We ran r2SCAN, Reuss's bound at 300 K on Zr5Sn3N (space group P63/mcm) and found that its r2SCAN Reuss-averaged bulk modulus at 300 K is 121.6 GPa. When orthorhombic Sc₃BiTe₂ (space group Immm) is calculated with r2SCAN, Reuss's bound at 300 K, the r2SCAN Reuss-averaged bulk modulus at 300 K is 61.2 GPa.